Simulation summary

trigonal AlSiS3 (space group P-31m, No. 162), at the lattice parameters of InSiS3
functional: HSE06+D3
calculated band-gap energy: 2.65 eV